Calculated properties

In the lab, GeO2 (rutile, P42/mnm) shows a band gap of 4.68 eV.
Task: estimate the DFT-PBEsol result for GeO2 [I41/amd].
Answer: calculated band gap Eg 2.38 eV

Task: estimate the HISS result for Zn₂Sn₂S₃Se [Cm, no. 8].
Answer: calculated band gap Eg 1.76 eV

Task: estimate the SCAN result for TaNbAl₄ [F4̄3m, no. 216] (using the ZrNbAl₄ cell parameters).
Answer: calculated band gap Eg 0.00 eV

Task: estimate the SCAN+rVV10 result for Si2Sn [P4/nmm].
Answer: calculated band gap Eg 0.00 eV

Experiment gives unstrained GaN (hexagonal, P63mc) a band gap of 3.4 eV.
Q: What does B3LYP give for wurtzite gallium nitride (uniaxial [11̄00] strain of +1.2%)?
A: The calculated band gap Eg is 3.49 eV.

Q: What does DFT (r2SCAN) give for Li₅NCl₂ [R3̄m, no. 166]?
A: The calculated band gap Eg is 2.50 eV.

Experiment gives unstrained CuAlSe2 (chalcopyrite, I-42d) a band gap of 2.67 eV (298 K).
Task: estimate the hybrid DFT (HSE06) result for chalcopyrite copper aluminum diselenide (ε_biax = -2% in the (100) plane).
Answer: calculated band gap Eg 2.35 eV

Task: estimate the hybrid DFT (HSE06) result for RbIrS₂ [P3̄m1, no. 164] (using the KIrS₂ cell parameters).
Answer: calculated band gap Eg 2.45 eV

Q: What does hybrid DFT (HSE06) give for Sc2RuPd [Fm-3m]?
A: The calculated band gap Eg is 0.00 eV.

Task: estimate the DFT (LDA) result for NiSi2 [Fm-3m] (+2.25% shear strain between [110] and [001]).
Answer: calculated band gap Eg 0.00 eV

Task: estimate the hybrid DFT (HSE06) result for Ta₆Zn₂AlIn₃ [I4mm, no. 107].
Answer: calculated band gap Eg 0.00 eV

Q: What does hybrid DFT (HSE06) give for In₃Ga₂As₅ [Imm2, no. 44]?
A: The calculated band gap Eg is 0.63 eV.